Simulation summary

| Crystal | Space group | Case | Functional | Result |
|---|---|---|---|---|
| La7 N2 Sn3 | Cmmm | - | r²SCAN, with independent particles | film k at 193 nm 1.90; film n at 193 nm 1.02 |
| Cs2Mg2Te3 | C2/m | - | DFT-HSE06 | theoretical band gap 2.53 eV |
| Mg1 O1 Sc2 | P6_3/mmc | - | r²SCAN+rVV10 | heat of formation -1.60 eV per atom |
| As1 Mg3 N1 | I4/mcm | - | DFT-HSE06 | theoretical direct gap E_g^dir 2.24 eV; ρ 3.61 g/cm^3 |
| In6 La1 Pd3 | Pmmn | - | r²SCAN, with independent particles | film k at 193 nm 1.87; film n at 193 nm 1.05; film thickness required to reach an optical density of 3 at 193 nm 60 nm |
| 2H-copper scandium oxide | P6_3/mmc | - | PBEsol, with HSE06's band energies | acoustic-phonon contribution to the hole resistivity, to the nearest 5% 10 %; hole transport lifetime τ_tr 8 fs; hole mobility parallel to the c axis of a uniaxial crystal 1 cm2/V·s; μ_p along the axis of maximum hole mobility, from full matrix elements 6 cm2/V·s; thermopower magnitude at a hole density of 10¹⁸ cm⁻³ from the same model 750 μV/K; hole density-of-states effective mass (HSE06 bands) 14.60 m₀ |
| CdGeAsP | I212121 | - | DFT-HSE06 | a-axis lattice thermal conductivity at room temperature (BTE, HSE06) 9.47 W/(m K); lattice thermal conductivity along the b axis at room temperature from the Boltzmann transport equation with HSE06 9.75 W/(m K); κ_L,c (300 K, BTE, HSE06) 8.88 W/(m K); Λ at κ_cum/κ_L = 0.5 (HSE06 phonon BTE, 300 K) 291.9 nm; Tr(κ_L)/3 of the isotope-pure crystal at room temperature from the phonon Boltzmann equation with HSE06 9.55 W/(m K); fractional four-phonon scattering rate Γ_4/Γ_tot of heat-carrying phonons at room temperature from the HSE06 Boltzmann transport equation (BTE) 10.0 % |
| Mg3Se2S | Cc | - | DFT-r2SCAN | ρ 2.91 g/cm^3; decomposition energy (negative if stable) 18 meV/atom; cohesive energy 3.71 eV per atom |
| C1 Hg1 Nb1 Zr1 | P6_3mc | - | DFT-r2SCAN | magnetic moment 0.00 μB/atom |
| O9 Sr1 V4 | P4/n | - | derived from Berry phases for the Born charges (r²SCAN+U) | largest principal Born effective charge of V 3.73 e |
| Zr3SiO8 | I-42m | (001) surface | DFT (LDA) | specific surface energy 1.58 J/m^2 |
| Pt1 Sr4 | Cmce | - | Eliashberg theory (on r²SCAN's linear response, with PBEsol's spin-orbit correction) | Sommerfeld coefficient γ (r2SCAN, SOC-corrected where applicable) 7.66 mJ/(mol K²); anisotropic Eliashberg T_c (r2SCAN, with any spin-orbit correction) 0.0 K; electron-phonon coupling constant λ 0.10; superconducting transition temperature from isotropic Eliashberg theory 0.0 K; product λ⟨ω²⟩ of EPC constant and mean square phonon frequency in r2SCAN, with any SOC correction 8 meV²; ω_log (r2SCAN, with any SOC correction) 7.1 meV |
| TiFeCoAl | F-43m | - | DFT-r2SCAN | LTC in the direction of easiest heat flow at room temperature from the phonon Boltzmann equation at the r2SCAN level 71.99 W/(m K) |
| Li2 Mg5 O14 Si4 | P-1 | no spin | r²SCAN+U | modulus of rigidity 57.5 GPa; elastic modulus 141 GPa |
| Lu2 O5 Zr1 | C2/c | temperature: 300 | DFT-r2SCAN | maximum over directions of the r2SCAN lattice thermal conductivity (LTC) at room temperature 6.01 W/(m K); average LTC at room temperature excluding isotope scattering, from r2SCAN Boltzmann transport calculations 5.68 W/(m K); 4ph scattering rate Γ_4ph normalised by the total rate for heat-carrying modes at room temperature (BTE with r2SCAN force constants) 4.7 %; phonon MFP at 50% of cumulative κ_L at room temperature from the Boltzmann transport equation with r2SCAN 49.2 nm; lattice contribution to the thermal conductivity along a at room temperature (Boltzmann transport, r2SCAN functional) 5.79 W/(m K); r2SCAN lattice thermal conductivity κ_L in the b direction at room temperature from the phonon Boltzmann equation 5.63 W/(m K) |
| Al1 Ca2 O6 Ta1 | P2_1/c | - | evGW0 | theoretical band gap 7.05 eV |
| Ag2CdGeSe4 | I-4 | temperature: 600, bands: hse06, carriers: electrons, doping: 19 | AMSET without the carriers' screening of phonons (r²SCAN's bands fitted to HSE06's, with spin-orbit coupling) | S (AMSET, n_e = 10¹⁹ cm⁻³, T = 600 K) -143 μV/K |
| C1 Ta1 V2 | C2/m | - | DFT-r2SCAN | minimum over directions of the r2SCAN phonon-limited resistivity ρ at room temperature 20.61 uOhm cm; resistivity ratio of the least conductive to the most conductive direction at the r2SCAN level 3.40; electrical resistivity due to phonon scattering at 77 K, calculated with Ziman's formula and the r2SCAN functional 3.94 uOhm cm; temperature coefficient of the phonon-limited resistivity at room temperature in r2SCAN 0.390 % per K; τ_Drude(300 K) 10.3 fs; Drude plasma frequency calculated with r2SCAN 3.76 eV |
| N4 Si1 Ta3 | Pm-3m | - | DFT-r2SCAN | heat of formation -0.53 eV per atom |
| Hg1 Mg1 S4 Zn2 | I-4 | - | DFT-r2SCAN | magnetic moment 0.00 μB/atom |
| LaYO3 (lanthanum yttrium oxide) | R3c | - | DFT-r2SCAN | optical permittivity ε_opt 4.13; lowest optical phonon frequency at Γ 120 cm-1; ω_max(Γ) with LO–TO splitting 598 cm-1; average polar-mode frequency ⟨ω⟩ 216 cm-1 |
| BaZnF4 (barium zinc fluoride) | Cmc2_1 | - | DFT-HSE06 | theoretical band gap 7.10 eV |
| Cd1 Mg1 P4 Sn2 | I-4 | - | Boltzmann equation in r²SCAN | relative coherence contribution to the lattice thermal conductivity at room temperature (BTE, r2SCAN) 0.32 %; max-to-min anisotropy ratio of the phonon thermal conductivity at room temperature from r²SCAN BTE calculations 1.02; lowest principal lattice thermal conductivity at room temperature from the phonon Boltzmann equation with r2SCAN force constants 15.22 W/(m K); mean fractional phonon linewidth at room temperature from r²SCAN Boltzmann transport calculations 0.59 %; BTE-calculated mean phonon thermal conductivity κ_ph at room temperature using the r²SCAN functional 15.33 W/(m K); average lattice thermal conductivity at room temperature for a grain size of 20 nm (r2SCAN) 2.1 W/(m K) |
| Ho2 O5 Pd1 Ra1 | P4/mbm | - | full matrix elements in PBEsol, on HSE06's bands | μ_e from full e–ph matrix elements 1.3 cm2/V·s |